the transition state of the gas-phase protolysis Ga(CH3)3 + HN(CH3)2 → Ga(N(CH3)2)(CH3)2 + CH4, singlet path by ωB97X-D3(BJ) => breaking Ga–C bond length 2.27 Å, Mayer bond order (MBO) of the Ga–C bond being broken 0.51, breaking H–N bond length 1.35 Å, Mayer bond order (MBO) of the H–N bond being broken 0.35, length of the forming Ga–N bond 2.00 Å, Ga–N Mayer bond order (forming bond) 0.59